Calculated properties

Calculations on Hf3Zr3Al6C10 (P3m1) (at 10 GPa) with PBE yield a DOS within ~0.4 eV of E<sub>F</sub> of 0.087 states/eV per atom.
With r2SCAN, we obtain for Pb2Cd3ZnSe6 (P4/mmm) (at 2 GPa) a DOS within ~0.4 eV of E<sub>F</sub> of 0.114 states/eV per atom.
Calculations on Hf6TaNbC8 (C2/m) with PBEsol yield a DOS within ~0.4 eV of E<sub>F</sub> of 0.224 states/eV per atom.
With LDA, we obtain for trigonal hafnium zirconium tantalum nitride (HfZr<sub>2</sub>TaN<sub>4</sub>) (P3m1) a DOS within ~0.4 eV of E<sub>F</sub> of 0.324 states/eV per atom.
Calculations on hexagonal Tl<sub>2</sub>VCS (P-6m2) (FM) with PBE yield a DOS within ~0.4 eV of E<sub>F</sub> of 0.482 states/eV per atom and a spin polarization near the Fermi level of 46.14 %.
With PBE+D3(BJ), we obtain for hexagonal NbSeS (P-6m2) (remark: doubtful) a DOS within ~0.4 eV of E<sub>F</sub> of 0.698 states/eV per atom.
Calculations on ZrTi5N6 (C2/m) with LDA (VWN) yield a DOS within ~0.4 eV of E<sub>F</sub> of 0.429 states/eV per atom.
With r2SCAN, we obtain for monoclinic ordered NiGe<sub>0.125</sub>Si<sub>0.875</sub> (Cm) a DOS within ~0.4 eV of E<sub>F</sub> of 0.278 states/eV per atom.
With PBEsol, we obtain for HfTi3Si8 (Imm2) a DOS within ~0.4 eV of E<sub>F</sub> of 0.291 states/eV per atom.
Calculations on orthorhombic zinc iron nickel oxide (ZnFeNiO<sub>4</sub>) (Imma) with r2SCAN yield a DOS within ~0.4 eV of E<sub>F</sub> of 0.375 states/eV per atom, a spin polarization near the Fermi level of -15.77 % and a highest spin magnetic moment among all atomic sites of 2.618 Bohr magnetons.
With PBEsol, we obtain for orthorhombic ordered Hf<sub>0.25</sub>Zr<sub>0.25</sub>Ti<sub>0.5</sub>Se<sub>2</sub> (Pmm2) (-2% (001) biaxial strain) (remark: doubtful: the average over energy may be far from the value at the Fermi level itself, and can even change the other way) a DOS within ~0.4 eV of E<sub>F</sub> of 0.355 states/eV per atom.
Calculations on orthorhombic ordered In<sub>0.5</sub>Ga<sub>0.5</sub>Sb (C222) (under +1.5% shear between [010] and [100]) with LDA yield a DOS within ~0.4 eV of E<sub>F</sub> of 0.402 states/eV per atom.